CuAu(101) in contact with Sc₂O₃(110) (bixbyite type)
functional: r2SCAN+rVV10
remark: this method failed a lab check: a work of adhesion's change between two substrates
work of separation: 1.10 J/m²
work of adhesion (at most twice the metal's surface energy): 1.10 J/m²
contact angle: 102 degrees

I-42d AgGaS2(101) on P4/nmm LaOF(001)
functional: r2SCAN+rVV10
work of separation: 0.92 J/m²
shortest distance across: 1.90 Å
interface dipole: 0.17 eV

Pnma Ru4Si3(001) on Pm-3m TbHg(100)
functional: r2SCAN+rVV10
work of separation: 3.46 J/m²
shortest distance across: 2.63 Å
contact potential: 1.31 eV

Ag(001) in contact with O-ended PdCoO₂(0001) (delafossite type)
functional: r2SCAN+rVV10
work of separation: 2.63 J/m²
work of adhesion (at most twice the metal's surface energy): 2.59 J/m²
contact angle: 0 degrees
spacing: 2.01 Å

Fd-3m Ge(110) deposited on P31c Si₃N₄(10-10)
functional: r2SCAN+rVV10
work of separation: 2.20 J/m²
shortest distance across: 1.86 Å
interface dipole: 0.08 eV

NiAl(110) in contact with BaO-ended BaSnO₃(001) (cubic perovskite type)
functional: r2SCAN+rVV10
remark: this method failed its lab check
work of separation: 0.86 J/m²
work of adhesion (at most twice the metal's surface energy): 0.86 J/m²
contact angle: 125 degrees

P6₃/mmc Co(10-10) deposited on Fm-3m BaSe(100)
functional: r2SCAN+rVV10
remark: this method failed a lab check: work of separation
work of separation: 1.01 J/m²

CoAl(110) on NiGe(111) (MnP structure)
functional: r2SCAN+rVV10
work of separation: 3.01 J/m²
work of adhesion (at most twice the metal's surface energy): 3.01 J/m²
contact angle: 83 degrees
spacing: 2.02 Å

P6/mmm AlB₂(10-11) deposited on Pca2₁ HfO₂(110)
functional: r2SCAN+rVV10
remark: this method failed a lab check: work of separation
work of separation: 1.80 J/m²

F-43m SiC(110) deposited on P4₂/mnm ZnF₂(110)
functional: r2SCAN+rVV10
work of separation: 2.12 J/m²
shortest distance across: 1.71 Å
interface dipole: 0.44 eV

R-3 La4Ti3O12(0001) on C2/c Ta2O5(100)
functional: r2SCAN+rVV10
work of separation: 1.17 J/m²
shortest distance across: 2.04 Å
interface dipole: -2.35 eV

Pm-3m YMg(111) deposited on P3₁21 IrGe₄(0001)
functional: r2SCAN+rVV10
work of separation: 3.35 J/m²
shortest distance across: 2.62 Å
contact potential: -1.79 eV